Simulation summary

SrTa2O6 (strontium metatantalate) [P-31m, #162], (11-20) slab, thickness t = 10.6 Å
functional: DFT-HSE06
CBM depth below vacuum: 2.78 eV

ordered Mg0.5Hg0.5Se [I-42d, #122], (110) slab, thickness t = 6.4 Å
functional: HSE12
CBM depth below vacuum: 3.70 eV

KScTi2O6 [C2/c, #15], (001) slab, thickness t = 8.8 Å
functional: r2SCAN+D3(BJ)-ATM
CBM depth below vacuum: 2.35 eV

Ga2BAs3 [I-4m2, #119], (100) slab, thickness t = 7.5 Å
functional: DFT (LDA)
CBM depth below vacuum: 4.75 eV

Li2SiO3 [Cmc21], (110) surface, 14.0 Å film
functional: HSE06@PBE
CBM depth below vacuum: 1.20 eV

KInSe [Cmcm, #63], (001) slab, thickness t = 13.0 Å
functional: DFT-r2SCAN
CBM depth below vacuum: 2.83 eV

AuBiO2 [P2_1/m, #11], (001) slab, thickness t = 11.8 Å
functional: DFT-PBEsol
CBM depth below vacuum: 3.41 eV

ordered Sn0.5Ge0.5SSe [P2_1/m, #11], atomically thin sheet, 4L
functional: DFT-r2SCAN
CBM depth below vacuum: 5.44 eV

BaZnGe [P63/mmc], (11-20) surface, 8.8 Å film
functional: DFT-HSE06
remark: doubtful: this k-mesh is coarse for a metal
CBM depth below vacuum: 2.59 eV

LiAgSO4 [I-4, #82], (100) slab, thickness t = 12.7 Å
functional: DFT-HSE06
CBM depth below vacuum: 3.25 eV

Li2TeI6, atomically thin sheet
functional: DFT-PBEsol
CBM depth below vacuum: 4.24 eV

CaMnOS [Cmc21], (100) surface, 3.7 Å film
functional: DFT-r2SCAN
remark: not the ground state; doubtful: the cells may differ in a second way, such as a distortion that only some of them made, so their differences needn't come from the stated change
CBM depth below vacuum: 2.31 eV

ZrPt2S2Se4 [Cm, #8], atomically thin sheet, 1-layer slab
functional: r2SCAN+rVV10
remark: doubtful
CBM depth below vacuum: 4.81 eV

AlCl3 (aluminum trichloride) [R-3, #148], atomically thin sheet, 1-layer slab
functional: HSE06+D3
CBM depth below vacuum: 1.76 eV

MgVI4, I_V^0 center in a sheet, simulation box of 36 atoms
functional: HSEsol
CBM depth below vacuum: 5.14 eV

Rb2CuTaSe4 [Fddd, #70], (010) slab, thickness t = 17.3 Å
functional: optB88-vdW
CBM depth below vacuum: 3.20 eV

SnPo [F-43m, #216], (110) slab, thickness t = 12.7 Å
functional: DFT-PBEsol
CBM depth below vacuum: 4.36 eV

Cu2O (dicopper oxide) [Pn-3m, #224], (311) slab, thickness t = 3.8 Å
functional: DFT-HSE06
CBM depth below vacuum: 3.93 eV
measured: Cu2O (Pn-3m): electron affinity = 3.1 eV (approximate value)

SrWO4 (strontium tungsten oxide), (010)-oriented slab, roughly 12 angstroms thick, using the ordered phase's crystallographic axes
functional: DFT-r2SCAN
CBM depth below vacuum: 2.73 eV

CdHg2Te3 [I-4m2], (100) surface, 6.9 Å film
functional: DFT-PBEsol
CBM depth below vacuum: 4.05 eV

MgCd4S5 [R3m], (11-20) surface, 8.2 Å film
functional: EV93
CBM depth below vacuum: 3.44 eV

ordered Rb0.4Na0.6Br [C2/m, #12], (010) slab, thickness t = 8.9 Å
functional: DFT-HSE06
CBM depth below vacuum: 1.74 eV

Sr2AlGeAs [P2_1/m, #11], (010) slab, thickness t = 12.8 Å
functional: optB88-vdW
CBM depth below vacuum: 3.19 eV

K2HgTe2 [C2/m, #12], (010) slab, thickness t = 14.1 Å
functional: SG4
CBM depth below vacuum: 2.90 eV

ThCuPO [P4/nmm, #129], (100) slab, thickness t = 3.9 Å
functional: DFT-r2SCAN
CBM depth below vacuum: 3.77 eV

CsBF4 (cesium fluoroborate) [Pnma, #62], (001) slab, thickness t = 11.5 Å
functional: DFT-r2SCAN
CBM depth below vacuum: 0.45 eV

Ga4NP3 [P3m1], (11-20) surface, 5.5 Å film
functional: DFT-PBEsol
CBM depth below vacuum: 4.41 eV

Mg3MoN4 [C2/m, #12], (100) slab, thickness t = 9.0 Å
functional: HISS
CBM depth below vacuum: 1.90 eV

TiSn4S8Se2 [C2/m, #12], atomically thin sheet, 1-layer slab
functional: rev-vdW-DF2
CBM depth below vacuum: 6.00 eV

ordered Ga0.2Al0.8As [I-4m2, #119], (100) slab, thickness t = 8.0 Å
functional: DFT-HSE06
CBM depth below vacuum: 4.00 eV

ordered AlAs0.5Sb0.5 [Pmc2_1, #26], (010) slab, thickness t = 7.2 Å
functional: optB88-vdW
CBM depth below vacuum: 3.92 eV

SnGe2 [I4_1/amd, #141], (001) slab, d_slab = 9.0 Å, hydrogen termination
functional: DFT-HSE06
CBM depth below vacuum: 3.81 eV